With LDA, we obtain for Be-doped layered hexagonal ZnO (4.17% of cation sites, layers held flat) (fully relaxed, single Zn₄₆Be₂O₄₈ SQS) (remark: not checked against measurements) a lattice constant a of 3.338 Å and a lattice constant c of 4.446 Å.